Relaxed structures from a DFT study of interstitial Cr in Ga3AlP4 (P-43m)

They can include metastable forms and reference structures, such as a clean host or a free molecule. Learned potentials proposed many of the starting structures, and made any amorphous part.

A periodic cell (Al6CrGa18P24, charge +4, atomic moments summing to 1.9 μB), relaxed in r2SCAN:
49
Lattice="-5.4595 -5.4595 5.4595 -5.4595 5.4595 5.4595 -5.4595 0 -10.9189" pbc="T T T"
P -6.793 1.33 -6.866
Ga -8.168 -2.552 -5.48
Al -5.438 0.022 -5.451
Ga -8.171 2.586 -5.473
P -9.516 -4.116 -4.133
P -6.781 -1.339 -4.086
P -9.553 1.329 -4.085
Ga -10.81 2.842 -2.84
Ga -10.989 -2.619 -2.657
Ga -8.138 0.015 -2.733
Ga -2.739 -0.002 -2.738
Ga -5.325 2.649 -2.64
P -6.778 -4.06 -1.362
P -9.478 -1.379 -1.392
P -4.091 -1.347 -1.383
P -12.289 1.347 -1.356
P -6.818 1.388 -1.374
P -14.973 -1.333 -1.341
P -9.55 4.082 -1.33
Ga -8.136 -2.718 0.012
Cr -13.636 0.017 -0.02
Al -10.744 0.014 -0.011
Al -5.447 0.004 -0.015
Al -0.149 0.011 -0.013
Ga -8.151 2.729 0.008
P -9.524 -4.073 1.331
P -12.302 -1.329 1.319
P -4.073 1.387 1.346
P -1.414 -1.383 1.367
P -6.797 -1.347 1.358
P -9.506 1.393 1.38
P -6.817 4.137 1.351
Ga -5.564 2.648 2.61
Ga -5.46 -2.722 2.71
Ga -8.148 0.003 2.709
Ga -2.751 0.016 2.706
Ga -10.886 2.741 2.719
Ga -13.629 0.017 2.879
P -6.842 -4.07 4.05
P -9.53 -1.321 4.08
P -4.108 -1.341 4.058
P -6.822 1.387 4.103
Ga -8.199 -2.734 5.42
Al -10.905 0.004 5.445
Al -5.452 0.019 5.423
Ga -8.211 2.737 5.418
P -6.802 -1.378 6.76
P -9.569 1.394 6.793
Ga -8.176 0.018 8.013

A periodic cell (Al6CrGa18P24, charge +2, atomic moments summing to 3.2 μB), relaxed in r2SCAN with forces of up to 0.15 eV/Å left:
49
Lattice="-5.4595 -5.4595 5.4595 -5.4595 5.4595 5.4595 -5.4595 0 -10.9189" pbc="T T T"
P -6.816 1.345 -6.839
Ga -8.165 -2.62 -5.478
Al -5.441 0.016 -5.462
Ga -8.178 2.661 -5.476
P -9.585 -4.074 -4.094
P -6.79 -1.346 -4.094
P -9.533 1.338 -4.112
Ga -10.843 2.775 -2.826
Ga -10.958 -2.681 -2.673
Ga -8.155 0.01 -2.736
Ga -2.726 -0.001 -2.745
P -6.793 -4.061 -1.369
P -9.514 -1.363 -1.377
P -4.085 -1.348 -1.379
P -12.226 1.392 -1.399
P -6.81 1.382 -1.383
P -9.558 4.09 -1.366
Ga -8.158 -2.717 0.001
Cr -13.625 0.049 -0.011
Al -10.789 0.029 0.006
Al -5.447 0.009 -0.015
Al -0.1 0.013 -0.029
Ga -8.155 2.742 -0.015
P -9.525 -4.087 1.339
P -6.82 4.123 1.339
P -12.238 -1.373 1.369
P -1.384 -1.369 1.358
P -6.806 -1.348 1.352
P -9.502 1.402 1.374
P -4.082 1.377 1.35
Ga -5.461 -2.718 2.712
Ga -8.16 0.005 2.717
Ga -2.738 0.011 2.71
Ga -10.887 2.744 2.72
Ga -5.513 2.696 2.658
Ga -10.824 -2.772 2.772
Ga -13.602 -0.01 2.817
P -6.841 -4.067 4.06
P -9.526 -1.335 4.09
P -4.1 -1.349 4.071
P -6.817 1.378 4.087
P -4.119 4.089 4.063
Ga -8.191 -2.725 5.443
Al -10.903 0.008 5.446
Al -5.456 0.014 5.433
Ga -8.189 2.74 5.426
P -6.798 -1.369 6.798
P -9.555 1.401 6.799
Ga -8.207 -0.006 8.076

A periodic cell (Al6CrGa18P24, atomic moments summing to 3.4 μB), relaxed in r2SCAN with forces of up to 0.14 eV/Å left:
49
Lattice="-5.4595 -5.4595 5.4595 -5.4595 5.4595 5.4595 -5.4595 0 -10.9189" pbc="T T T"
P -6.819 1.332 -6.837
Ga -8.188 -2.709 -5.46
Al -5.447 -0.004 -5.46
Ga -8.187 2.63 -5.461
P -9.607 -4.07 -4.059
P -6.815 -1.363 -4.097
P -9.557 1.333 -4.083
Ga -10.88 2.758 -2.775
Ga -10.954 -2.702 -2.686
Ga -5.45 -2.718 -2.735
Ga -8.177 -0.009 -2.723
Ga -2.73 -0.004 -2.734
Ga -5.423 2.7 -2.695
P -6.807 -4.076 -1.366
P -9.543 -1.367 -1.359
P -4.09 -1.358 -1.368
P -12.229 1.391 -1.404
P -6.825 1.356 -1.358
P -9.543 4.095 -1.368
Ga -8.183 -2.726 0.003
Cr -13.643 -0.004 -0.002
Al -10.87 0.014 0.013
Al -5.456 -0.01 -0.002
Al -0.044 0.014 -0.016
Ga -8.181 2.737 -0.005
P -9.545 -4.099 1.354
P -12.256 -1.417 1.371
P -6.824 -1.358 1.365
P -9.538 1.382 1.374
P -4.086 1.358 1.353
P -6.827 4.111 1.352
Ga -5.463 -2.718 2.73
Ga -8.183 -0.003 2.728
Ga -2.736 -0.01 2.719
Ga -5.489 2.7 2.691
Ga -13.63 0.019 2.765
P -6.834 -4.079 4.08
P -4.098 -1.364 4.093
P -9.545 -1.348 4.102
P -6.826 1.36 4.099
P -4.118 4.045 4.085
Ga -8.189 -2.722 5.458
Al -10.916 0.004 5.457
Al -5.465 -0.003 5.456
Ga -8.189 2.733 5.45
P -6.829 -1.365 6.823
P -9.566 1.384 6.819
P -6.83 4.091 6.814
Ga -8.202 0.019 8.147

A periodic cell (Al6CrGa18P24, charge -2, atomic moments summing to 2.4 μB), relaxed in r2SCAN with forces of up to 0.10 eV/Å left:
49
Lattice="-5.4595 -5.4595 5.4595 -5.4595 5.4595 5.4595 -5.4595 0 -10.9189" pbc="T T T"
Ga -8.187 -0.009 -8.186
P -9.55 -1.374 -6.821
P -6.831 1.369 -6.82
Ga -8.186 -2.74 -5.457
Al -10.901 0 -5.459
Al -5.467 0.002 -5.462
Ga -8.191 2.727 -5.458
P -6.819 -1.372 -4.1
P -9.549 1.369 -4.093
P -9.608 -4.103 -4.047
Ga -10.931 -2.703 -2.707
Ga -8.186 -0.007 -2.739
Ga -2.722 -0.002 -2.742
Ga -5.448 2.692 -2.72
Ga -10.913 2.75 -2.742
P -6.809 -4.085 -1.36
P -9.542 -1.355 -1.358
P -4.093 -1.353 -1.372
P -12.237 1.335 -1.42
P -6.83 1.354 -1.356
P -9.558 4.095 -1.35
Ga -8.177 -2.723 -0.005
Cr -13.642 -0.009 -0.009
Al -10.884 0.004 0.013
Al -5.456 0 0
Al -0.025 0.001 -0.005
Ga -8.19 2.732 0.003
P -9.542 -4.101 1.348
P -12.227 -1.361 1.41
P -6.817 -1.357 1.367
P -1.373 -1.362 1.36
P -9.54 1.373 1.378
P -4.081 1.357 1.353
P -6.818 4.098 1.356
Ga -5.458 -2.728 2.732
Ga -8.186 -0.004 2.735
Ga -10.914 2.732 2.727
Ga -5.464 2.694 2.717
Ga -13.638 -0.003 2.774
P -6.825 -4.094 4.082
P -9.553 -1.361 4.098
P -6.826 1.353 4.107
Ga -8.182 -2.73 5.446
Al -10.918 0.002 5.455
Ga -8.191 2.736 5.454
P -6.815 -1.368 6.801
P -9.57 1.383 6.805
Ga -8.201 -0.004 8.114
P -9.598 -1.349 9.498

A periodic cell (Al6CrGa18P24, charge -2, atomic moments summing to 3.4 μB), relaxed in r2SCAN with forces of up to 0.16 eV/Å left:
49
Lattice="-5.4595 -5.4595 5.4595 -5.4595 5.4595 5.4595 -5.4595 0 -10.9189" pbc="T T T"
P -6.822 1.342 -6.834
Ga -8.184 -2.664 -5.464
Al -10.915 -0.001 -5.451
Al -5.459 -0.004 -5.469
Ga -8.182 2.687 -5.466
P -9.588 -4.049 -4.079
P -6.806 -1.348 -4.087
P -9.546 1.345 -4.093
P -4.085 1.354 -4.105
Ga -10.885 2.767 -2.775
Ga -10.945 -2.692 -2.69
Ga -8.187 -0.011 -2.728
Ga -2.724 0.003 -2.733
Ga -5.42 2.681 -2.686
P -6.814 -4.088 -1.365
P -9.545 -1.36 -1.351
P -4.091 -1.37 -1.371
P -12.241 1.413 -1.391
P -9.551 4.104 -1.368
P -6.827 1.349 -1.35
Ga -8.18 -2.737 0.003
Cr -13.641 0.01 -0.004
Al -10.899 -0.001 0.001
Al -5.454 -0.009 -0.003
Al -0.019 0.003 -0.004
Ga -8.188 2.728 -0.007
P -1.37 -1.361 1.349
P -4.086 1.351 1.348
P -6.825 4.097 1.347
P -12.242 -1.412 1.387
P -6.818 -1.369 1.364
P -9.55 1.372 1.364
Ga -5.462 -2.735 2.731
Ga -13.639 0.002 2.746
Ga -8.187 0.005 2.723
Ga -2.727 -0.013 2.724
Ga -10.912 2.724 2.727
Ga -5.493 2.681 2.685
P -6.827 -4.088 4.091
P -9.544 -1.36 4.104
P -4.111 -1.348 4.085
P -6.83 1.352 4.103
P -4.137 4.05 4.075
Ga -8.186 -2.73 5.461
Al -10.915 0.007 5.457
Ga -8.192 2.722 5.453
P -6.824 -1.355 6.825
P -9.561 1.373 6.823
Ga -8.194 0.001 8.169

A periodic cell (Al6CrGa18P24, charge +6), relaxed in r2SCAN with forces of up to 0.13 eV/Å left:
49
Lattice="-5.4595 -5.4595 5.4595 -5.4595 5.4595 5.4595 -5.4595 0 -10.9189" pbc="T T T"
P -6.801 1.315 -6.858
Ga -8.189 -2.517 -5.461
Ga -8.188 2.553 -5.465
Al -5.453 0.016 -5.429
P -9.476 -4.178 -4.164
P -6.783 -1.358 -4.058
P -9.572 1.314 -4.065
Ga -10.793 2.865 -2.862
Ga -8.14 0.013 -2.721
Ga -2.755 -0.019 -2.723
Ga -11.027 -2.603 -2.614
Ga -5.277 2.6 -2.581
P -9.476 -1.394 -1.392
P -4.104 -1.354 -1.369
P -6.83 1.388 -1.368
P -6.781 -4.064 -1.347
P -14.938 -1.305 -1.296
P -12.36 1.291 -1.294
P -9.579 4.063 -1.31
Ga -8.146 -2.731 0.034
Cr -13.643 0.018 -0.005
Al -10.724 -0.016 0.011
Al -5.459 -0.006 -0.003
Al -0.192 -0.018 -0.019
Ga -8.165 2.711 0.02
P -9.532 -4.084 1.339
P -12.363 -1.303 1.296
P -6.809 -1.354 1.366
P -1.438 -1.397 1.391
P -9.524 1.387 1.402
P -4.081 1.384 1.36
P -6.841 4.13 1.359
Ga -5.627 2.598 2.575
Ga -5.484 -2.731 2.712
Ga -8.154 -0.015 2.719
Ga -2.774 0.012 2.719
Ga -10.891 2.73 2.742
Ga -13.626 -0.015 2.933
P -6.849 -4.074 4.054
P -4.134 -1.358 4.055
P -9.529 -1.326 4.098
P -6.837 1.38 4.118
Ga -8.207 -2.749 5.432
Al -5.463 0.015 5.427
Ga -8.226 2.727 5.421
Al -10.917 -0.024 5.457
P -6.798 -1.395 6.767
P -9.593 1.394 6.803
Ga -8.206 -0.016 7.985

A periodic cell (Al6CrGa18P24, charge +6, atomic moments summing to 3.1 μB), relaxed in r2SCAN:
49
Lattice="-5.4595 -5.4595 5.4595 -5.4595 5.4595 5.4595 -5.4595 0 -10.9189" pbc="T T T"
P -6.805 1.328 -6.859
Ga -8.179 -2.579 -5.466
Al -5.456 -0.004 -5.452
Ga -8.186 2.573 -5.463
P -9.531 -4.127 -4.119
P -6.797 -1.345 -4.069
P -9.562 1.319 -4.072
Ga -10.828 2.803 -2.826
Ga -8.15 0.001 -2.725
Ga -2.752 0.008 -2.741
Ga -10.991 -2.65 -2.65
Ga -5.357 2.66 -2.643
P -9.492 -1.386 -1.389
P -4.11 -1.362 -1.361
P -6.841 1.386 -1.364
P -6.805 -4.082 -1.35
P -14.98 -1.342 -1.332
P -12.298 1.338 -1.341
P -9.572 4.064 -1.323
Ga -8.144 -2.726 0.009
Cr -13.647 0.007 -0.006
Al -10.761 -0.007 0.002
Al -5.457 0.018 -0.005
Al -0.152 -0.009 0
Ga -8.169 2.717 0.019
P -9.552 -4.071 1.342
P -12.319 -1.343 1.331
P -6.818 -1.366 1.376
P -1.422 -1.401 1.381
P -9.52 1.377 1.404
P -4.085 1.382 1.371
P -6.848 4.123 1.367
Ga -5.558 2.662 2.641
Ga -5.451 -2.739 2.723
Ga -8.156 -0.003 2.726
Ga -2.749 -0.012 2.718
Ga -10.911 2.725 2.717
Ga -13.653 -0.005 2.879
P -6.861 -4.082 4.07
P -4.118 -1.351 4.07
P -9.542 -1.34 4.105
P -6.823 1.375 4.121
Ga -8.199 -2.739 5.434
Al -5.454 -0.003 5.44
Ga -8.221 2.721 5.422
Al -10.913 0.001 5.456
P -6.806 -1.391 6.778
P -9.576 1.379 6.81
Ga -8.176 -0.002 8.032

A periodic cell (Al6CrGa18P24, charge -1, atomic moments summing to 3 μB), relaxed in r2SCAN:
49
Lattice="-5.4595 -5.4595 5.4595 -5.4595 5.4595 5.4595 -5.4595 0 -10.9189" pbc="T T T"
P -6.825 1.338 -6.828
Ga -8.185 -2.666 -5.463
Al -5.453 -0.001 -5.457
Ga -8.185 2.67 -5.463
P -9.594 -4.06 -4.07
P -6.807 -1.356 -4.087
P -9.549 1.34 -4.094
Ga -10.881 2.755 -2.768
Ga -10.952 -2.707 -2.696
Ga -8.183 -0.01 -2.726
Ga -2.728 -0.004 -2.733
Ga -5.419 2.7 -2.692
P -6.815 -4.083 -1.364
P -9.545 -1.371 -1.362
P -4.093 -1.363 -1.368
P -12.236 1.404 -1.396
P -6.823 1.356 -1.359
P -9.55 4.093 -1.355
Ga -8.183 -2.73 0.002
Cr -13.641 0.007 -0.004
Al -10.876 0 0.002
Al -5.456 -0.006 -0.003
Al -0.043 0.002 -0.004
Ga -8.184 2.725 -0.004
P -6.83 4.11 1.347
P -9.544 -4.1 1.359
P -12.239 -1.403 1.392
P -6.818 -1.363 1.363
P -9.544 1.374 1.371
P -4.088 1.358 1.353
Ga -5.46 -2.73 2.726
Ga -8.185 -0.004 2.725
Ga -2.733 -0.011 2.721
Ga -10.912 2.73 2.728
Ga -5.493 2.701 2.686
Ga -13.64 -0.003 2.771
P -6.828 -4.087 4.084
P -4.108 -1.356 4.084
P -9.542 -1.349 4.108
P -6.828 1.359 4.094
P -4.139 4.059 4.07
Ga -8.187 -2.732 5.456
Al -10.916 0.007 5.457
Al -5.462 0 5.455
Ga -8.188 2.728 5.451
P -6.824 -1.366 6.812
P -9.557 1.375 6.818
P -6.83 4.088 6.82
Ga -8.192 -0.002 8.147

A periodic cell (Al6CrGa18P24, charge -1, atomic moments summing to 3.7 μB), relaxed in r2SCAN with forces of up to 0.14 eV/Å left:
49
Lattice="-5.4595 -5.4595 5.4595 -5.4595 5.4595 5.4595 -5.4595 0 -10.9189" pbc="T T T"
P -6.814 1.33 -6.842
Ga -8.187 -2.694 -5.462
Al -5.449 -0.005 -5.467
Ga -8.185 2.633 -5.462
P -9.605 -4.056 -4.063
P -6.812 -1.354 -4.095
P -9.557 1.331 -4.081
P -4.082 1.354 -4.104
Ga -10.875 2.775 -2.783
Ga -10.957 -2.683 -2.682
Ga -5.451 -2.723 -2.735
Ga -8.182 -0.012 -2.722
Ga -2.726 -0.002 -2.731
Ga -5.419 2.682 -2.69
P -6.807 -4.077 -1.364
P -9.545 -1.362 -1.35
P -4.091 -1.365 -1.369
P -12.226 1.404 -1.404
P -6.824 1.351 -1.353
P -9.54 4.106 -1.373
Ga -8.183 -2.733 0.006
Cr -13.641 0.003 -0.005
Al -10.88 0.015 0.011
Al -5.456 -0.01 -0.002
Al -0.034 0.015 -0.015
Ga -8.181 2.733 -0.009
P -1.369 -1.362 1.346
P -12.252 -1.426 1.368
P -6.822 -1.364 1.363
P -9.541 1.382 1.372
P -4.088 1.351 1.35
P -6.825 4.101 1.35
Ga -5.464 -2.723 2.731
Ga -8.186 -0.001 2.726
Ga -2.731 -0.013 2.718
Ga -5.494 2.683 2.687
Ga -13.626 0.02 2.752
P -6.833 -4.078 4.084
P -9.548 -1.358 4.104
P -4.103 -1.354 4.092
P -6.831 1.354 4.1
P -4.121 4.035 4.09
Ga -8.191 2.727 5.449
Ga -8.192 -2.726 5.463
Al -10.916 0.004 5.457
Al -5.464 -0.003 5.464
P -6.833 -1.353 6.828
P -9.568 1.384 6.819
Ga -8.205 0.021 8.16

A periodic cell (Al6CrGa18P24, charge +1, atomic moments summing to 3.8 μB), relaxed in r2SCAN with forces of up to 0.15 eV/Å left:
49
Lattice="-5.4595 -5.4595 5.4595 -5.4595 5.4595 5.4595 -5.4595 0 -10.9189" pbc="T T T"
P -6.807 1.358 -6.846
Ga -8.174 -2.657 -5.475
Al -5.442 0.011 -5.469
Ga -8.174 2.679 -5.474
P -9.584 -4.055 -4.077
P -6.797 -1.35 -4.101
P -9.541 1.36 -4.101
Ga -10.865 2.79 -2.79
Ga -10.944 -2.67 -2.698
Ga -8.161 0.01 -2.742
Ga -2.72 0.005 -2.744
Ga -5.395 2.693 -2.697
P -6.794 -4.069 -1.371
P -9.514 -1.357 -1.377
P -4.082 -1.351 -1.382
P -12.223 1.405 -1.412
P -6.814 1.369 -1.37
P -9.537 4.103 -1.367
Ga -8.162 -2.719 -0.004
Cr -13.631 0.017 -0.016
Al -10.836 0.017 -0.008
Al -5.444 0.003 -0.014
Al -0.053 0.016 -0.02
Ga -8.166 2.74 -0.012
P -9.529 -4.09 1.342
P -1.376 -1.357 1.349
P -4.075 1.37 1.341
P -6.815 4.115 1.344
P -12.225 -1.386 1.381
P -6.806 -1.351 1.353
P -9.522 1.388 1.365
Ga -5.453 -2.717 2.714
Ga -8.168 0.005 2.715
Ga -2.728 0.01 2.714
Ga -10.895 2.743 2.717
Ga -5.494 2.693 2.667
Ga -13.624 0.017 2.776
P -6.826 -4.072 4.066
P -9.532 -1.344 4.086
P -4.093 -1.349 4.072
P -6.818 1.369 4.089
P -4.125 4.073 4.051
Ga -8.181 -2.72 5.441
Al -10.904 0.008 5.444
Al -5.447 0.013 5.442
Ga -8.186 2.74 5.433
P -6.812 -1.356 6.797
P -9.555 1.39 6.801
Ga -8.185 0.017 8.113

A periodic cell (Al6CrGa18P24, charge +3, atomic moments summing to 2.6 μB), relaxed in r2SCAN with forces of up to 0.11 eV/Å left:
49
Lattice="-5.4595 -5.4595 5.4595 -5.4595 5.4595 5.4595 -5.4595 0 -10.9189" pbc="T T T"
P -6.807 1.343 -6.846
Ga -8.168 -2.589 -5.482
Al -5.443 0.013 -5.458
Ga -8.183 2.622 -5.477
P -9.556 -4.085 -4.101
P -6.786 -1.345 -4.089
P -9.544 1.335 -4.098
Ga -10.828 2.792 -2.819
Ga -10.973 -2.672 -2.682
Ga -8.147 0.011 -2.739
Ga -2.729 -0.001 -2.743
Ga -5.344 2.652 -2.678
P -6.786 -4.058 -1.366
P -9.506 -1.369 -1.395
P -15.004 -1.337 -1.362
P -4.086 -1.345 -1.381
P -12.26 1.383 -1.375
P -6.815 1.384 -1.379
P -9.55 4.088 -1.351
Ga -8.152 -2.712 -0.003
Cr -13.631 0.04 -0.005
Al -10.76 0.016 0.003
Al -5.446 0.007 -0.015
Al -0.129 0 -0.033
Ga -8.149 2.741 -0.003
P -9.519 -4.088 1.325
P -12.261 -1.341 1.343
P -4.068 1.377 1.346
P -1.392 -1.372 1.375
P -6.806 -1.346 1.352
P -9.501 1.402 1.375
P -6.804 4.128 1.354
Ga -5.533 2.652 2.634
Ga -5.465 -2.719 2.707
Ga -8.154 0.008 2.711
Ga -2.744 0.009 2.72
Ga -10.885 2.744 2.72
Ga -13.6 -0.007 2.846
P -6.844 -4.065 4.056
P -9.539 -1.331 4.073
P -4.112 -1.347 4.066
P -6.82 1.383 4.103
Ga -8.195 -2.722 5.428
Al -10.904 0.011 5.442
Al -5.456 0.012 5.434
Ga -8.196 2.749 5.428
P -6.81 -1.368 6.787
P -9.563 1.404 6.792
Ga -8.202 0.012 8.044

A periodic cell (Al6CrGa18P24, charge +5, atomic moments summing to 1.2 μB), relaxed in r2SCAN:
49
Lattice="-5.4595 -5.4595 5.4595 -5.4595 5.4595 5.4595 -5.4595 0 -10.9189" pbc="T T T"
P -6.794 1.332 -6.868
Ga -8.169 -2.539 -5.48
Al -5.437 0.024 -5.453
Ga -8.169 2.587 -5.472
P -9.507 -4.133 -4.149
P -6.774 -1.344 -4.082
P -9.556 1.332 -4.084
Ga -10.8 2.859 -2.858
Ga -8.137 0.018 -2.734
Ga -2.742 -0.007 -2.734
Ga -11.001 -2.604 -2.64
Ga -5.296 2.628 -2.628
P -6.769 -4.057 -1.364
P -9.47 -1.382 -1.399
P -4.092 -1.348 -1.381
P -6.812 1.391 -1.381
P -14.97 -1.311 -1.324
P -12.296 1.328 -1.336
P -9.555 4.084 -1.336
Ga -8.136 -2.717 0.011
Cr -13.636 0.021 -0.018
Al -10.722 0.013 -0.014
Al -5.447 0.004 -0.014
Al -0.17 0.012 -0.009
Ga -8.145 2.728 0.002
P -9.516 -4.078 1.325
P -12.303 -1.312 1.304
P -6.821 4.137 1.349
P -1.425 -1.384 1.375
P -6.797 -1.348 1.357
P -9.501 1.399 1.38
P -4.079 1.39 1.351
Ga -5.584 2.636 2.599
Ga -5.471 -2.722 2.709
Ga -8.146 0 2.706
Ga -2.76 0.019 2.707
Ga -10.876 2.741 2.72
Ga -13.61 0.004 2.888
P -6.846 -4.066 4.05
P -9.525 -1.323 4.082
P -4.117 -1.346 4.057
P -6.826 1.386 4.105
Ga -8.204 -2.737 5.425
Al -10.904 -0.008 5.443
Al -5.454 0.022 5.423
Ga -8.212 2.736 5.419
P -6.801 -1.377 6.764
P -9.579 1.399 6.795
Ga -8.192 0.008 8.004

A periodic cell (Al6CrGa18P24, charge +2, atomic moments summing to 3.2 μB), relaxed in r2SCAN with forces of up to 0.17 eV/Å left:
49
Lattice="-5.4595 -5.4595 5.4595 -5.4595 5.4595 5.4595 -5.4595 0 -10.9189" pbc="T T T"
P -6.8 1.35 -6.843
Al -5.447 -0.03 -5.489
Ga -8.17 2.697 -5.484
Ga -8.173 -2.772 -5.395
P -9.549 -4.14 -4.103
P -6.803 -1.386 -4.118
P -9.527 1.313 -4.139
P -4.095 1.338 -4.133
Ga -10.905 -2.762 -2.755
Ga -8.169 -0.033 -2.753
Ga -2.742 -0.031 -2.782
Ga -10.802 2.709 -2.771
Ga -5.458 2.688 -2.77
P -9.535 -1.404 -1.417
P -4.112 -1.379 -1.417
P -12.256 1.308 -1.392
P -6.816 1.337 -1.403
P -9.527 4.072 -1.377
Ga -8.197 -2.776 -0.041
Al -10.86 -0.089 -0.005
Al -5.467 -0.03 -0.042
Ga -8.174 2.681 -0.036
P -12.279 -1.397 1.33
P -6.849 -1.382 1.308
P -9.56 1.345 1.322
P -4.111 1.35 1.311
P -6.836 4.057 1.339
Ga -5.582 -2.775 2.67
Ga -13.625 -0.046 2.704
Ga -8.212 -0.034 2.678
Ga -2.72 0.087 2.69
Ga -10.918 2.687 2.695
Ga -5.47 2.699 2.679
P -9.549 -1.4 4.046
P -6.827 1.322 4.027
P -6.848 -4.141 4.068
P -4.11 -1.363 4.075
P -12.276 1.339 4.064
P -4.111 4.027 4.077
Ga -8.202 2.692 5.317
Ga -8.205 -2.758 5.412
Al -10.966 -0.098 5.38
Al -5.503 0.011 5.451
P -6.808 -1.427 6.772
P -9.575 1.31 6.768
P -6.796 4.093 6.768
Ga -8.19 -0.164 8.16
Cr -8.196 2.686 8.158
Al -10.877 0.01 10.851

A periodic cell (Al6CrGa18P24, charge +2, atomic moments summing to 3.3 μB), relaxed in r2SCAN with forces of up to 0.12 eV/Å left:
49
Lattice="-5.4595 -5.4595 5.4595 -5.4595 5.4595 5.4595 -5.4595 0 -10.9189" pbc="T T T"
Al -5.471 -0.007 -10.87
Ga -8.175 -0.062 -8.138
P -9.543 -1.404 -6.788
P -6.847 1.347 -6.791
Ga -8.202 -2.76 -5.414
Al -10.901 -0.059 -5.436
Al -5.51 0 -5.4
Ga -8.181 2.681 -5.385
P -9.572 -4.106 -4.054
P -12.29 -1.387 -4.066
P -9.575 1.335 -4.051
P -6.858 -1.381 -4.04
P -4.111 1.338 -4.041
Ga -10.94 -2.76 -2.694
Ga -5.54 -2.77 -2.689
Ga -8.251 -0.059 -2.67
Ga -13.63 -0.001 -2.706
Ga -2.737 -0.028 -2.699
Ga -10.963 2.684 -2.716
Ga -5.491 2.674 -2.665
P -4.056 -1.471 -1.4
P -9.651 4.13 -1.381
P -6.866 -4.124 -1.292
P -9.605 -1.401 -1.316
P -14.947 -1.334 -1.265
P -12.295 1.347 -1.316
P -6.868 1.314 -1.252
Al -5.322 -0.13 -0.059
Ga -8.391 2.781 -0.053
Ga -8.237 -2.728 0.039
Al -10.974 -0.063 0.037
P -6.828 -1.33 1.397
P -9.632 1.318 1.417
Cr -6.849 1.325 1.423
P -4.07 1.313 1.399
P -6.845 3.999 1.41
P -12.306 -1.408 1.45
Ga -5.441 -2.736 2.771
Ga -13.673 0 2.761
Ga -8.378 -0.133 2.87
Ga -5.295 2.796 2.857
P -6.815 -4.127 4.102
P -6.813 1.316 4.072
P -9.625 -1.468 4.219
Ga -8.148 -2.784 5.503
Al -10.956 -0.03 5.518
Ga -8.188 2.673 5.48
P -6.839 4.054 6.83
P -9.568 1.331 6.852

A periodic cell (Al6CrGa18P24, atomic moments summing to 3.4 μB), relaxed in r2SCAN with forces of up to 0.17 eV/Å left:
49
Lattice="-5.4595 -5.4595 5.4595 -5.4595 5.4595 5.4595 -5.4595 0 -10.9189" pbc="T T T"
P -6.817 1.376 -6.847
Ga -8.178 -2.697 -5.537
Al -5.41 0.045 -5.512
Ga -8.177 2.746 -5.486
P -6.759 -1.308 -4.154
P -9.565 -4.135 -4.14
P -9.547 1.387 -4.124
Ga -10.967 -2.699 -2.755
Ga -2.7 0.014 -2.756
Ga -8.169 0.062 -2.754
Ga -10.906 2.747 -2.751
Cr -8.186 -2.707 -2.743
P -4.064 -1.333 -1.373
P -12.272 1.378 -1.394
P -6.79 1.386 -1.383
P -9.545 4.09 -1.37
P -9.592 -1.303 -1.34
Ga -8.167 -2.695 0.031
Al -10.936 0.048 0.016
Al -5.436 0.026 -0.019
Ga -8.161 2.744 -0.019
P -12.258 -1.369 1.336
P -6.791 -1.338 1.347
P -9.522 1.378 1.347
P -4.072 1.385 1.346
P -6.803 4.096 1.35
P -9.528 -4.082 1.352
Ga -10.888 -2.709 2.71
Ga -5.439 -2.719 2.709
Ga -13.633 -0.087 2.709
Ga -8.166 0.016 2.712
Ga -2.708 0.015 2.7
Ga -5.441 2.727 2.711
Ga -10.836 2.757 2.718
P -6.806 -4.072 4.067
P -9.526 -1.352 4.072
P -4.088 -1.333 4.067
P -12.233 1.327 4.095
P -6.809 1.382 4.078
Ga -8.173 -2.726 5.434
Al -5.445 0.022 5.441
Ga -8.168 2.737 5.439
Al -5.468 5.444 5.411
Al -10.874 -0.014 5.468
P -6.82 -1.339 6.792
P -9.535 1.39 6.808
P -6.81 4.101 6.805
Ga -8.181 0.016 8.169
P -9.536 -1.36 9.526

A periodic cell (Al6CrGa18P24, charge -1, atomic moments summing to 3 μB), relaxed in r2SCAN with forces of up to 0.15 eV/Å left:
49
Lattice="-5.4595 -5.4595 5.4595 -5.4595 5.4595 5.4595 -5.4595 0 -10.9189" pbc="T T T"
P -6.87 1.355 -6.843
Ga -8.234 -2.736 -5.519
Al -5.469 0.023 -5.503
Ga -8.233 2.721 -5.484
P -9.633 -4.144 -4.145
P -6.814 -1.325 -4.149
P -9.604 1.368 -4.125
P -4.125 1.354 -4.103
Ga -8.22 0.067 -2.756
Ga -10.964 2.724 -2.751
Ga -11.008 -2.731 -2.746
Cr -8.236 -2.712 -2.744
Ga -2.755 -0.009 -2.749
Ga -5.486 2.721 -2.743
P -4.126 -1.357 -1.375
P -12.325 1.357 -1.389
P -6.848 1.369 -1.374
P -9.598 4.071 -1.374
P -9.632 -1.318 -1.341
Ga -8.223 -2.729 0.034
Al -10.986 0.021 0.012
Al -5.49 0.001 -0.018
Ga -8.223 2.72 -0.013
P -12.316 -1.39 1.343
P -6.851 -1.35 1.347
P -1.41 -1.373 1.348
P -9.583 1.352 1.349
P -4.127 1.364 1.344
P -6.858 4.082 1.352
Ga -5.499 -2.728 2.711
Ga -13.683 -0.073 2.712
Ga -8.22 -0.003 2.719
Ga -2.769 -0.008 2.707
Ga -10.906 2.72 2.718
Ga -5.49 2.719 2.709
P -6.861 -4.092 4.07
P -9.585 -1.368 4.076
P -4.143 -1.357 4.078
P -12.287 1.317 4.113
P -6.859 1.368 4.079
P -4.131 4.087 4.069
Ga -8.225 -2.735 5.435
Al -5.504 -0.002 5.441
Ga -8.228 2.725 5.443
Al -5.524 5.429 5.414
Al -10.928 -0.029 5.471
P -6.869 -1.361 6.798
P -9.589 1.372 6.813
Ga -8.232 -0.005 8.169
